Computed values

Hf2In3Ti4 (C2/m), neutral O in an interstitial position, 27-atom simulation cell by MS1 → density of states within about 0.4 eV of the Fermi energy 0.826 states/eV per atom
ZrS (P4/nmm), O substituting for S, 1 in 16 by SevenNet-l3i5 (machine-learned potential) → ΔE_sub -1.7 eV
ordered HgS0.5Se0.5 (I-42d) by B3LYP+SOC → theoretical width of the largest electronic gap close to E_F 0.398 eV, theoretical energy separation between the highest filled and lowest empty states 0.398 eV
ordered AlAs0.75P0.25 (Pm-3m) by GFN1-xTB (tight binding) → G_VRH 37.12 GPa, polycrystalline Young's modulus (Hill) 98.09 GPa, maximum zone-centre vibrational frequency of the computational cell 280.5 cm⁻¹, energy of mixing ΔE_mix (reference states: AlAs and AlP, both in space group Fm-3m) -31.45 meV/atom, ν_VRH 0.321, v_L (polycrystal) 5.564 km/s